Simulation summary

LiCuZnHfS4 (space group P222), -1% uniaxial strain along [010] by hybrid DFT (HSE06) → lattice constant a 5.425 Å, lattice constant b 5.458 Å, lattice constant c 5.573 Å, density 4.455 g/cm³, mean distance to the nearest neighbour 2.362 Å, shortest distance from Li to its first shell of neighbours 2.396 Å
Sc2SnN (space group P6_3/mmc, hexagonal) by DFT (r2SCAN) → lattice constant a 3.297 Å, lattice constant c 14.39 Å, density 5.458 g/cm³, mean distance to the nearest neighbour 2.449 Å